DFT results

GGA-PBEsol run on (010) SrInClBr2 surface in P21/m, 7.1 Å slab finished: calculated Eg^dir = 3.288 eV
GGA-PBEsol run on ScRuPtSn intermetallic in I-4m2 finished: density of electronic states g(E) within roughly 0.4 eV on either side of the Fermi level = 0.294 states/eV per atom
optB86b-vdW run on manganese gallium selenide (Mn2Ga2Se5) in P-3m1 (remark: not the ground state) finished: magnetic moment per atom = 1.05 μ_B/atom
mBJ run on CsGaO2 in C2/m (remark: doubtful) finished: electron effective mass = 0.43 m_e
HSE06 run on barium lanthanum nickel arsenide (BaLaNi2As2) in P-3m1, Pb on the As site, 1 in every 8 substituted finished: density of electronic states g(E) within roughly 0.4 eV on either side of the Fermi level = 0.379 states/eV per atom
r2SCAN+SOC run on Ag3Cu7 intermetallic in P4mm, (110)-oriented surface, 7.7 Å slab (remark: doubtful) finished: density of electronic states g(E) within roughly 0.2 eV on either side of the Fermi level = 0.328 states/eV per atom
GGA-PBEsol run on Co4Ga3Ge in P4/mmm (remark: without LO-TO splitting) finished: highest phonon wavenumber at q = 0 (without LO–TO splitting) = 246 cm⁻¹
r²SCAN run on TlNiGaF6 in P312, (11-20) surface, 5.2 Å film finished: ionization potential = 6.23 eV
optB86b-vdW run on barium copper aluminum silicide (BaCuAlSi2) in I-4m2, (100)-oriented surface, 6.5 Å slab finished: work function = 3.75 eV
rVV10 run on ordered W0.5Mo0.5S0.5Se1.5 in Pmc21 finished: electron effective mass = 0.72 m_e
HSE06 run on LaPt4CuGa2 intermetallic in R-3m, Zn on the Ga site, 1 in every 8 substituted finished: ΔE_sub = 0.60 eV
HSE06 run on Lu4Zr3O12 in P-1, neutral Zr-on-Lu antisite (site 1 of 2), 38-atom cell, from the pure elements finished: E_form = 2.06 eV
r²SCAN run on Ba12Sr10CaMg intermetallic in C2/m finished: density of electronic states g(E) within roughly 0.4 eV on either side of the Fermi level = 1.490 states/eV per atom
HSE12 run on (101) KGaPo2 surface in I4/mcm, 8.2 Å slab finished: calculated bandgap energy = 1.93 eV
MACE-MPA-0 (machine-learned potential) run on La5Ga2 intermetallic in Ibam, (100)-oriented surface, 7.9 Å slab finished: γ_surf = 0.72 J m⁻²
HSE12s run on VPtSSe3 in Cm finished: magnetic moment per atom = 0.17 μ_B/atom
HSE12 run on Y7LuAsP3Te4 in Cm, pair in the close arrangement (remark: doubtful: it includes the strain energy of another functional's geometry) finished: E_int of the pair (< 0 for attraction) = 0.007 eV
r2SCAN+rVV10 run on niobium nickel silicide (Nb2Ni3Si) in P63/mmc, neutral vacant Nb site, 36-atom simulation cell finished: density of electronic states g(E) within roughly 0.4 eV on either side of the Fermi level = 1.049 states/eV per atom
GGA-PBEsol run on NbWCo10Pt2Al2 in Imm2 finished: density of electronic states g(E) within roughly 0.4 eV on either side of the Fermi level = 1.196 states/eV per atom, near-EF spin polarization = -30.82 %, largest atomic spin magnetic moment = 0.940 Bohr magnetons, ΔE_mix vs. Amm2 NbCo5PtAl and Amm2 WCo5PtAl = 0.459 meV per atom
BEEF-vdW run on TiAuZn2 intermetallic in F-43m, (110)-oriented surface, 8.8 Å slab (remark: doubtful: it includes the strain energy of another functional's geometry) finished: γ_surf = 1.12 J m⁻²
LDA run on CoPt3 intermetallic in Pmmm, (110)-oriented surface, 8.8 Å slab finished: density of electronic states g(E) within roughly 0.2 eV on either side of the Fermi level = 1.425 states/eV per atom, near-EF spin polarization = -29.12 %, largest atomic spin magnetic moment = 1.969 Bohr magnetons
r²SCAN run on UB2O6, sheet finished: ionization potential = 8.26 eV
HSE06 run on Ag2SiS3 in Cmc21 finished: electron effective mass = 0.24 m_e
r²SCAN run on CaGeSeO6 in P312 finished: ΔHf = -1.73 eV atom⁻¹